{"compound": "a-InGaZnO (In:Ga:Zn = 1:4:1)", "system": "Ga atom (neighbours O at 1.87, 1.89 and 1.91 Å; nearest metal Zn at 3.00 Å; 3.12 Å from the defect) with the most spin in its sphere at an O vacancy holding one H (charge 0; as H on metal; the missing O was bonded to 3 Ga; nearest metals Ga at 1.8 Å, Ga at 2.1 Å, Ga at 2.3 Å, Zn at 2.8 Å and Ga at 3.1 Å)", "method": "LAK on r2SCAN geometries", "remark": "not checked against measurements; a learned potential made the glass; the isotropic part lacks core polarization; this form is never the stable one in HSE06", "isotropic ⁶⁹Ga hyperfine coupling [MHz]": 4472, "principal ⁶⁹Ga hyperfine value (smallest in size) [MHz]": 4387, "principal ⁶⁹Ga hyperfine value (middle in size) [MHz]": 4389, "principal ⁶⁹Ga hyperfine value (largest in size) [MHz]": 4641}
{"compound": "the reaction SiCl3CH3* → SiCl2CH3* + Cl* on Si-terminated Mo5Si3(110)", "method": "rev-vdW-DF2", "remark": "this method missed its lab check", "activation barrier from the adsorbed reactant [eV]": 0.58, "energy of the transition state relative to the gas-phase reactant [eV]": 0.16}
{"compound": "4H-carborundum", "system": "chlorine–hydrogen defect pair (Cl_C–Hᵢ), k-type C site, M = 1 μB (q = +1), M = 0 μB (q = 0), metastable structure at q = 0", "method": "DD-r2SCAN", "remark": "depends on the cell's size; such values missed their lab check", "emission width at 0 K (hole capture at charge 0) [eV]": 0.48}
{"compound": "α-aluminium oxide", "system": "silicon–hydrogen defect pair (Si_Al–Hᵢ), μ_tot(q = +2) = 0 μB, μ_tot(q = +1) = 1 μB", "method": "r2SCAN", "remark": "it has rearranged away from the named sites; one charge is never the lowest (negative U); the pair isn't bound at some charges", "mass-weighted displacement ΔQ between the charge states (+2/+1) [amu^½ Å]": 2.18, "largest displacement of an atom between the charge states (+2/+1) [Å]": 1.02}
{"compound": "a-InGaZnO (In:Ga:Zn = 5:1:3)", "system": "In atom (bonded to 5 O at 2.08 to 2.32 Å) (the higher in coupling of 2 such), defect-free quenched configuration #6", "method": "HSE06 on r2SCAN geometries", "remark": "such values missed their lab check, which had only other elements; a learned potential made the glass", "quadrupole coupling C_Q of ¹¹⁵In [MHz]": 302}
{"compound": "TaC(001)/Pca2_1-Hf₀.₅Zr₀.₅O₂(001)/TaC(001) capacitor under short-circuit boundary conditions", "system": "8 cation planes thick, ordered alloy, rock-salt TaC strained to fit the film, abrupt single-domain model, polarization counted from cubic fluorite, at the interface that the polarization points away from", "method": "r2SCAN+rVV10", "remark": "not checked against measurements; the electrode is strained by up to 5.3%; the film reconstructed here", "areal density of contacts from the film's Zr to the electrode's C [per nm²]": 3.8, "shortest length of contacts from the film's Zr to the electrode's C [Å]": 2.66, "mean length of contacts from the film's Zr to the electrode's C [Å]": 2.81, "areal density of contacts from the film's Hf to the electrode's Ta [per nm²]": 15.1, "shortest length of contacts from the film's Hf to the electrode's Ta [Å]": 3.22, "mean length of contacts from the film's Hf to the electrode's Ta [Å]": 3.50}
{"compound": "wurtzite ZnO", "space_group": "P63mc", "system": "Ag on Zn's site next to a vacancy of Zn, net spin 1 μB at charge 0 and 0 μB at charge -1", "method": "HISS", "remark": "a lower electronic state was found; from an extrapolated curve; such barriers missed their lab check, and real ones can be far lower", "classical capture barrier from the configuration-coordinate curves (hole capture at charge -1) [eV]": 0.03}
{"compound": "wurtzite GaN co-doped with Mg (8.33% of cation sites) and Hf (8.33% of cation sites)", "system": "(0001) film with εxx = εyy = +2% in the film plane, one Ga₄₀Mg₄Hf₄N₄₈ SQS supercell, all dipoles reversed together via the layered hexagonal structure", "method": "r2SCAN", "remark": "not checked against measurements", "switching barrier [meV per formula unit]": 345.9, "energy of the reversed state relative to the start, with the dopants left in place [meV per formula unit]": 2.2, "spontaneous polarization (half the charge switched along c) [μC/cm²]": 117.9}
{"compound": "O_3≡Si• defect near the SiO₂/Si(001) interface (model 3)", "system": "3.6 Å into the amorphous SiO2 from interface 2, total charge 0, reaction: Si-H + NH3 → Si-NH2 + H2", "method": "r2SCAN", "remark": "one path at one site in one model; the products have a lower arrangement; not checked against measurements", "reverse barrier [eV]": 1.68}
{"compound": "non-crystalline In-Ga oxide of metal composition In:Ga = 1:5", "system": "O atom (bonded to 1 In and 2 Ga at 1.83 to 2.14 Å) (the higher in coupling of 2 such), defect-free quenched configuration #5", "method": "r2SCAN", "remark": "such values missed their lab check; a learned potential made the glass", "quadrupole coupling C_Q of ¹⁷O [MHz]": 5.30, "field-gradient asymmetry η": 0.40}
{"compound": "H transfer to the surface (SiH₃CH₃* → SiH₂CH₃* + H*) on the Si-terminated (112) slab of tetragonal WSi₂ with a preadsorbed Cl layer of 8.0 atoms nm⁻²", "system": "slab area 1.24 × 10⁻¹⁴ cm² per cell", "method": "r2SCAN+rVV10//rev-vdW-DF2", "remark": "the same calculation in rev-vdW-DF2 missed its lab check on clean surfaces' barriers; the layer has a lower arrangement that the search missed; the surface itself rearranges; counts from the reactant's rearranged layer; the top may be too high, as its layer is in a higher form than the reactant's; may include a further rebuilding of the surface", "energy of the transition state relative to the gas-phase reactant [eV]": 1.54}
{"compound": "non-crystalline In-Zn oxide of metal composition In:Zn = 1:5", "system": "O atom (bonded to 1 In and 3 Zn; 3.14 Å from the defect) at an O vacancy holding two H (charge 0; as two H on metals; the missing O was bonded to 2 In and 2 Zn; nearest metals Zn at 2.1 Å, Zn at 2.1 Å, In at 2.2 Å, In at 2.8 Å and Zn at 3.2 Å)", "method": "HSE06 on r2SCAN geometries", "remark": "such values missed their lab check; a learned potential made the glass", "quadrupole coupling C_Q of ¹⁷O [MHz]": -1.70}
{"compound": "bare (111)-oriented Ir", "system": "band of the antisymmetric C-H stretch of CH3 bonded to Si (6 modes per cell) at the reacting site after the step SiHMe3 → SiMe3* + H*, computational cell 1.0 nm² in area", "method": "PBEsol", "remark": "such values missed their lab check in r2SCAN+rVV10; the product may have lower forms", "harmonic wavenumber (intensity-weighted mean) [cm-1]": 3001}
{"compound": "anatase titanium(IV) oxide", "system": "aluminum–yttrium defect pair (Al_Ti–Y_Ti), charge -1, spin 1/2, about Cs symmetry, nucleus: Al with 6 O at 1.85 to 2.03 Å, part of the defect, 2.03 Å from the atom with the most spin", "method": "HSE06", "remark": "this charge is never the stable one; the isotropic part lacks core polarization", "principal ²⁷Al hyperfine value (smallest in size) [MHz]": -11.1, "principal ²⁷Al hyperfine value (middle in size) [MHz]": -14.1, "principal ²⁷Al hyperfine value (largest in size) [MHz]": -14.1}
{"compound": "2×1-reconstructed Ge(100) with each dimer atom terminated by one H", "system": "reaction Ge-H* + InMe3 → Ge-Me* + InHMe2 (ligand's swap with surface hydrogen), slab model with a 1.28 nm² lateral cell", "method": "r2SCAN+rVV10", "length of the new Ge-C bond in the product [Å]": 1.98}
{"compound": "bare GaN(10-10)", "system": "ordered monolayer of the thiol C6HF5S (R-SH → RS* + H*, R = pentafluorophenyl, H* on a surface anion), 3.04 molecules per nm², 1 per cell", "method": "r2SCAN+rVV10 on rev-vdW-DF2 geometries", "remark": "not checked against measurements", "reaction energy per molecule (from the uncoated surface and the gas, negative if favourable) [eV]": -3.47}
{"compound": "adsorbate-free Rh (111) facet", "system": "Br atom (bonded to Ti, and to Rh of the surface) of intact adsorbed TiBr4, coverage 1.01 × 10¹⁴ cm⁻²", "method": "PBEsol ΔSCF on r2SCAN+rVV10 geometries", "remark": "its lab check passed, but had no case like this; partly dissociated, with a bond stretched by over 18%", "core-level Br 3d5/2 binding energy (from the Fermi level, calibrated to one measured line) [eV]": 68.84}
{"compound": "bare Pd(111)", "system": "surface Pd atom (bonded to 9 Pd, and to Cl of the adsorbate; level with the adsorbate-free surface's top heavy atom; one of 6 alike) beside reacted Cl2 (split into 2 × Cl (on Pd)), coverage 0.95 per nm²", "method": "r2SCAN ΔSCF on r2SCAN+rVV10 geometries", "remark": "other products may be lower", "core-level Pd 3d5/2 binding energy (from the Fermi level, calibrated to one measured line) [eV]": 335.02, "core-level Pd 3d5/2 binding-energy shift (relative to the substrate's own line) [eV]": -0.07, "initial-state part of the Pd 3d5/2 shift (relative to the substrate's own line) [eV]": -0.15, "final-state (screening) part of the Pd 3d5/2 shift (relative to the substrate's own line) [eV]": 0.08}
{"compound": "non-crystalline In-Zn oxide of metal composition In:Zn = 1:1", "system": "In atom (bonded to 5 O; to 6 O without the defect; 2.80 Å from the defect) at interstitial H (charge -1; as a hydroxyl; nearest metals Zn at 2.5 Å, Zn at 2.7 Å, In at 2.8 Å, In at 2.8 Å and In at 3.0 Å)", "method": "r2SCAN", "remark": "such values missed their lab check, which had only other elements; a learned potential made the glass; it may ionize in a larger cell; metals trap two of the electrons, and in HSE06 such forms are almost never as stable as charge +1", "quadrupole coupling C_Q of ¹¹⁵In [MHz]": 207, "field-gradient asymmetry η": 0.40}
{"compound": "CuAu-ordered GaAlAs₂", "space_group": "P4̄m2", "system": "nickel replacing aluminum (Ni_Al), ordered alloy", "method": "HSE06", "remark": "less sure for a partly filled d or f shell; a charge may not be stable; this method missed its lab check", "transition level above valence band (-1/-2) [eV]": 1.58, "transition level below conduction band (-1/-2) [eV]": 0.27}
{"compound": "hexagonal lanthanum(III) oxide", "system": "cobalt replacing lanthanum (Co_La), charge +1, spin 5/2, about C3v symmetry, nucleus: O with 1 Co at 1.79 Å and 3 La at 2.62 to 2.70 Å, 1.79 Å from the atom with the most spin, mean of 3 alike", "method": "r2SCAN on HSE06 geometries", "remark": "in a test radical the isotropic part was over 25% off the all-electron value", "isotropic ¹⁷O hyperfine coupling a [MHz]": -17.5, "axial ¹⁷O hyperfine coupling b (A∥ = a + 2b) [MHz]": 2.01}
{"compound": "detachment of acac from SiH₃ in SiH₃OC(CH₃)(CHC(CH₃)(O))* on Ru(101̄1), with both fragments remaining adsorbed", "system": "acac: acetylacetonate", "method": "rev-vdW-DF2", "remark": "this method missed its lab check; a lower, chelated state may have been missed; the path may rise further; it probably has a faster way to split; only an estimate, as no saddle converged", "activation barrier from the adsorbed reactant [eV]": 0.05}
{"compound": "the reaction CuCl* → Cu* + Cl* on Al-terminated θ-CuAl2(001) precovered with 19.2 H per nm²", "system": "1.46 nm² cell", "method": "r2SCAN+rVV10//rev-vdW-DF2", "remark": "this method puts whole depositions too far uphill; the surface itself rearranges", "reaction energy (each species adsorbed separately) [eV]": -0.29}
{"compound": "IrAl", "space_group": "Pm-3m", "system": "I trapped at a vacancy of Al, I next to 8 Ir and 6 Al", "method": "r2SCAN", "remark": "not checked against measurements; the real crystal is probably full of vacancies, unlike this ideal one; the small cell strains the interstitial, raising its energy", "binding energy of interstitial I to the vacancy (positive if they attract, without zero-point energy) [eV]": 7.08, "binding energy of interstitial I to the vacancy (positive if they attract, with zero-point energy) [eV]": 7.09}
{"compound": "cubic W (wolfram)", "space_group": "Pm3̄n", "system": "interstitial iodine (Iᵢ), ground-state site, I neighbors: 9 W, host W off-lattice, I source: HI, by-product: H₂", "method": "r2SCAN", "remark": "not checked against measurements; the small cell strains the interstitial, raising its energy", "solution energy (without zero-point energy) [eV]": 12.17, "solution energy (with zero-point energy) [eV]": 12.20}
{"compound": "Co(CO)3(NO) adsorbed on bare monoclinic ZrO2(-111)", "system": "coverage 0.75 per nm², intact", "method": "rev-vdW-DF2//r2SCAN+rVV10", "remark": "not checked against measurements", "adsorption energy (negative if bound) [eV]": -0.99}
{"compound": "w-aluminium nitride", "system": "oxygen–oxygen defect pair (O_N–O_N), charge +1, spin 1/2, about Cs symmetry, nucleus: Al with 2 N at 1.88 to 1.91 Å and 2 O at 1.99 to 2.00 Å, with the most spin", "method": "r2SCAN on HSE06 geometries", "remark": "this charge is never the stable one", "quadrupole coupling eQVzz/h of ²⁷Al [MHz]": 12.9, "net spin on the atom (in its Voronoi cell) [electrons]": 0.261}
{"compound": "bare MgO(100)", "system": "Mo atom (bonded to 6 C) of intact adsorbed Mo(CO)6, coverage 0.71 per nm²", "method": "r2SCAN ΔSCF on r2SCAN+rVV10 geometries", "remark": "its lab check passed, but had no case like this; its calibration, in a metal, may not carry over; a bond of the surface opens; less sure for a transition metal in a compound", "core-level Mo 3d5/2 binding energy (from the vacuum level of the adsorbate-free surface, calibrated to one measured line) [eV]": 232.70}
{"compound": "non-crystalline Ga-Zn oxide of metal composition Ga:Zn = 5:1", "system": "O atom (bonded to 1 Ga and 2 Zn; 2.98 Å from the defect) at an O vacancy with one H 2.9 Å away (charge -1; as H on metal; the missing O was bonded to 3 Ga; the metals nearest to the vacant site are Ga at 1.6 Å, Ga at 1.6 Å, Ga at 2.1 Å, Ga at 3.4 Å and Ga at 3.4 Å)", "method": "HSE06 on r2SCAN geometries", "remark": "such values missed their lab check; a learned potential made the glass; metals trap two of the electrons", "quadrupole coupling C_Q of ¹⁷O [MHz]": 5.36}
{"compound": "Ru(CH3NC(CH3)NCH2)(Me-amd)(CO)2 adsorbed on Al/Ru-terminated RuAl(110)", "system": "Me-amd: N,N'-dimethylacetamidinate", "method": "RPBE//rev-vdW-DF2", "remark": "the same calculation in rev-vdW-DF2 missed its lab check", "formation energy (against Ru(s), CH4(g), NH3(g), H2O(g) and H2(g)) [eV]": 14.23}
{"compound": "zincblende indium monophosphide", "system": "lithium replacing indium (Li_In), charge -2, Td symmetry, local vibrational mode: the 3rd highest of 3, 3-fold degenerate, in a phonon gap", "method": "PBEsol at r2SCAN's lattice", "remark": "its lab check passed, but had no case like this", "harmonic wavenumber (64-site cell, one k-point) [cm-1]": 222}
{"compound": "the gas-phase reaction Mo(MeCp)(CO)2(NO) + SiH(OSiH3)3 → MoH(CO)2(NO) + Si(OSiH3)3(cyclo[C(CH3)CHCHCHCH])", "system": "second reactant: a molecular model of a hydride; surface modeled: silica", "method": "transition-state theory with Eckart tunneling on PBE0-D3(BJ)//ωB97X-D3(BJ)", "remark": "not checked against measurements", "log10 of the rate constant in cm³ molecule⁻¹ s⁻¹ (100 °C, high-pressure limit)": -49.5, "log10 of the rate constant in cm³ molecule⁻¹ s⁻¹ (200 °C, high-pressure limit)": -41.6, "log10 of the rate constant in cm³ molecule⁻¹ s⁻¹ (300 °C, high-pressure limit)": -37.2, "log10 of the rate constant in cm³ molecule⁻¹ s⁻¹ (400 °C, high-pressure limit)": -34.2}